Pd5Au (space group C2/m), (100) surface, 11.3 Å film | DFT (r2SCAN) | surface energy γ: 1.4 J m⁻²
trigonal AlSiCN (11-20) (space group P3m1, no. 156), thickness t = 10.8 Å | HSEsol (remark: doubtful: it includes the strain energy of another functional's geometry) | surface energy γ: 2.8 J m⁻²
orthorhombic AlCoTi (010) (space group Cmcm, no. 63), thickness t = 10.4 Å | hybrid DFT (HSE06) (remark: doubtful: it includes the strain energy of another functional's geometry) | surface energy γ: 1.7 J m⁻²
orthorhombic MoNbTaP3 (010) (space group Amm2, no. 38), thickness t = 9.8 Å | DFT (r2SCAN) (remark: doubtful: the cells may differ in a second way, such as a distortion that only some of them made, so their differences needn't come from the stated change) | surface energy γ: 2.5 J m⁻²
tetragonal Zn2CdSeTe2 (100) (space group I-4m2, no. 119), thickness t = 10.7 Å | DFT (PBEsol) | surface energy γ: 0.3 J m⁻²
tetragonal Ga5Sc4Ca (110) (space group P4/mmm, no. 123), thickness t = 9.5 Å | HSE03 (remark: doubtful: it includes the strain energy of another functional's geometry) | surface energy γ: 1.0 J m⁻²
tetragonal In4Pd (101) (space group P4/nbm, no. 125), thickness t = 6.4 Å | rMS-RPBEl (remark: doubtful: it includes the strain energy of another functional's geometry) | surface energy γ: 0.6 J m⁻²
Rb2Te5 (space group C2/m), (110) surface, 20.2 Å film | MACE-MPA-0 (machine-learned potential) | surface energy γ: 0.1 J m⁻²
Mg8Pd2Sn3 (space group Cmmm), (100) surface, 8.7 Å film | DFT (r2SCAN) | surface energy γ: 0.5 J m⁻²
Sc3AuGa2 (space group P4/mmm), (110) surface, 4.8 Å film | DFT (r2SCAN) | surface energy γ: 1.3 J m⁻²
tetragonal Pd2GeSi (110) (space group P4mm, no. 99), thickness t = 19.3 Å | hybrid DFT (HSE06) (remark: doubtful: it includes the strain energy of another functional's geometry) | surface energy γ: 0.7 J m⁻²
monoclinic Cd2Cu2Ba2S5 (100) (space group C2/m, no. 12), thickness t = 13.2 Å | optB88-vdW (remark: doubtful: it includes the strain energy of another functional's geometry) | surface energy γ: 0.6 J m⁻²
In4AlP4Sb (space group Imm2), (100) surface, 8.4 Å film | hybrid DFT (HSE06) | surface energy γ: 0.6 J m⁻²
orthorhombic La3As2S (100) (space group Immm, no. 71), thickness t = 8.5 Å | DFT (PBEsol) | surface energy γ: 1.2 J m⁻²
tetragonal Co4LaCaAs4 (101) (space group P4/mmm, no. 123), thickness t = 3.7 Å | PBEsol+SOC | surface energy γ: 1.2 J m⁻²
D019 Co3Ti (0001) (space group P63/mmc, no. 194), thickness t = 8.2 Å | BEEF-vdW (remark: doubtful: it includes the strain energy of another functional's geometry) | surface energy γ: 2.1 J m⁻²
tetragonal Pb2Lu (101) (space group I4/mmm, no. 139), thickness t = 7.3 Å | r2SCAN+rVV10+SOC | surface energy γ: 0.8 J m⁻²
orthorhombic SnWS3Te (110) (space group Imm2, no. 44), thickness t = 10.5 Å | vdW-DF2 (remark: doubtful: it includes the strain energy of another functional's geometry) | surface energy γ: 0.2 J m⁻²
AgCuSb (space group I4/mmm), (100) surface, 4.2 Å film | DFT (PBEsol) | surface energy γ: 0.8 J m⁻²
VHfNbC3 (space group P3m1), (11-20) surface, 4.7 Å film | MACE-MPA-0 (machine-learned potential) | surface energy γ: 2.7 J m⁻²
tetragonal CuYbAs2 (100) (space group P4/nmm, no. 129), thickness t = 7.8 Å | PET-OMat-S (machine-learned potential) | surface energy γ: 1.1 J m⁻²
orthorhombic Ga3ZnY4 (100) (space group Imm2, no. 44), thickness t = 4.0 Å | PET-OMAD-S (machine-learned potential) | surface energy γ: 1.2 J m⁻²
tetragonal platinum (110) (space group I4/mmm, no. 139), thickness t = 11.9 Å | DFT (r2SCAN) | surface energy γ: 1.6 J m⁻² [observed: Pt (Fm-3m): mean surface energy 2.28 J/m² (polycrystal)]
monoclinic Fe2Mn5 (001) (space group C2/c, no. 15), thickness t = 9.4 Å | PET-OMat-S (machine-learned potential) | surface energy γ: 3.0 J m⁻²